First-principles data

| Crystal | System | Method | Remark | Result |
|---|---|---|---|---|
| isolated neutral Si–S diatomic system | lowest electronic state found, spin-unrestricted | scalar-relativistic r2SCAN | - | net number of unpaired spins (0.125 Å apart) 0.00; net number of unpaired spins (0.15 Å apart) 0.00; net number of unpaired spins (0.2 Å apart) 0.00; net number of unpaired spins (0.25 Å apart) 0.00; net number of unpaired spins (0.3 Å apart) 2; net number of unpaired spins (0.35 Å apart) 2 |
| isolated neutral Cu–In diatomic system | lowest electronic state found, spin-unrestricted | scalar-relativistic r2SCAN | - | net number of unpaired spins (2.2 Å apart) 0.00 |
| an isolated pair of neutral K and Cu atoms | lowest electronic state found, spin-unrestricted | scalar-relativistic r2SCAN | - | net number of unpaired spins (1.1 Å apart) 0.00; net number of unpaired spins (1.2 Å apart) 0.00; net number of unpaired spins (1.3 Å apart) 0.00; net number of unpaired spins (1.4 Å apart) 0.00; net number of unpaired spins (1.5 Å apart) 0.00; net number of unpaired spins (1.6 Å apart) 0.00 |
| an isolated pair of neutral Mo and Sn atoms | lowest electronic state found, spin-unrestricted | scalar-relativistic Hartree-Fock | unlike r2SCAN's | net number of unpaired spins (1.3 Å apart) 2 |
| isolated neutral Ca–Sc diatomic system | lowest electronic state found, spin-unrestricted | scalar-relativistic LDA | unlike r2SCAN's | net number of unpaired spins (0.3 Å apart) 1; net number of unpaired spins (2.6 Å apart) 3; net number of unpaired spins (2.8 Å apart) 3 |
| isolated neutral N–W diatomic system | lowest electronic state found, spin-unrestricted | scalar-relativistic Hartree-Fock | unlike r2SCAN's | net number of unpaired spins (0.8 Å apart) 3 |
| isolated neutral Ni–Te diatomic system | lowest electronic state found, spin-unrestricted | scalar-relativistic MP2 | unlike r2SCAN's | net number of unpaired spins (0.3 Å apart) 0.00; net number of unpaired spins (1.2 Å apart) 0.00; net number of unpaired spins (1.5 Å apart) 0.00; net number of unpaired spins (1.6 Å apart) 0.00 |
| an isolated pair of neutral S atoms | lowest electronic state found, spin-unrestricted | scalar-relativistic LDA | unlike r2SCAN's | net number of unpaired spins (0.4 Å apart) 2; net number of unpaired spins (0.45 Å apart) 2; net number of unpaired spins (0.5 Å apart) 2; net number of unpaired spins (0.6 Å apart) 2; net number of unpaired spins (0.7 Å apart) 2 |